{"compound": "InGa4As5", "space_group": "Imm2", "system": "(100) surface, 8.3 Å film", "method": "DFT-PBE", "conduction band minimum below the vacuum level [eV]": 3.90}
{"compound": "MgCdZn2O4", "space_group": "Amm2, #38", "system": "Sn_Cd defect, 1 of 4 replaced", "method": "PBEsol+D3", "remark": "doubtful: it includes the strain energy of another functional's geometry", "substitution energy [eV]": -0.60}
{"compound": "NbRh", "space_group": "P4/mmm, #123", "system": "(1 1 0) surface, slab thickness = 4.0 Å", "method": "DFT-r2SCAN", "⟨d_NN⟩ [angstrom]": 2.656, "extent of the slab's atomic coordinates along the surface normal [angstrom]": 1.883, "smallest interatomic separation [angstrom]": 2.656}
{"compound": "CuPt-ordered In2AsSb", "space_group": "R3m, #160", "system": "(11-20) surface, slab thickness = 8.9 Å", "method": "CHGNet 0.3.0 (machine-learned potential)", "surface formation energy [J/m2]": 0.13}